DFT results

Q: What does r2SCAN meta-GGA give for MnPd7 (Fm-3m)?
A: The volume per atom is 15 Å³/atom.

Task: estimate the r2SCAN meta-GGA result for Cu2ZnSiSe2S2 (C2).
Answer: bulk modulus 80 GPa

Q: What does r2SCAN meta-GGA give for Be2SiC2 (P-4m2)?
A: The bulk modulus is 218 GPa.

Q: What does Meep, on r²SCAN with the gap of HSE06 give for GaNbO4 (P2/c)?
A: The 193 nm extinction ratio as a wire-grid polarizer is 35.1 dB and the wire-grid polarizer transmittance at 193 nm is 24 %.

Q: What does r2SCAN meta-GGA give for Ba2Ca2Zn3As3F5 (P4/nmm)?
A: The shear elastic modulus is 34 GPa and the elastic modulus (E) is 88 GPa.

Q: What does DFT (PBEsol) give for ScTi3N4 (Pm-3m)?
A: The shear elastic modulus is 195 GPa and the elastic modulus (E) is 473 GPa.

Q: What does r2SCAN meta-GGA give for ZnGeF6 (R-3)?
A: The mass density is 4.42 g cm⁻³, the energy relative to competing phases is -108 meV per atom and the cohesive energy per atom is 3.95 eV per atom.

Task: estimate the r2SCAN meta-GGA result for Ca3In2Si3O12 (Ia-3d).
Answer: enthalpy of formation -2.9 eV per atom

Q: What does r²SCAN+rVV10 give for TaAs2 (C2/m)?
A: The magnetization M is 0.0 Bohr magnetons per atom.

Task: estimate the r²SCAN+rVV10, for the best-conducting or the mean polarisation result for Ba2SnSbO6 (P4/mmm).
Answer: interband onset energy (interband ε₂ = 1, best-conducting or average polarisation) 4.38 eV and lowest plasmon energy for the most conductive or the average polarisation 1.76 eV

Q: What does r²SCANh give for NdTiTaO6 (P312) (remark: 4f levels left out)?
A: The calculated smallest direct gap is 4.95 eV and the calculated E_g (with SOC) is 4.89 eV.

Q: What does r2SCAN meta-GGA give for Ni5SbAs (P4/mmm)?
A: The mass density is 9.07 g cm⁻³, the energy relative to competing phases is 12 meV per atom, the cohesive energy per atom is 4.27 eV per atom and the Fermi-level density of states is 0.77 per eV per atom.

Task: estimate the r²SCAN, with independent particles result for CrRe4N3 (P-6m2) (gap: HSE06, wavelength: 365, period: 100, width: 30, height: 150).
Answer: n (film, λ = 365 nm) 3.73 and optical constant k of the film at 365 nm 2.55

Task: estimate the r2SCAN meta-GGA result for NbAu4 (I4/mmm).
Answer: calculated E_g 0.0 eV

Task: estimate the r²SCAN+rVV10 result for Ga4Ge2As4H5BrCl4 (P3m1).
Answer: enthalpy of formation -0.5 eV per atom

Q: What does DFT (PBEsol) give for NaSnS2 (Fd-3m)?
A: The magnetization M is 0.0 Bohr magnetons per atom.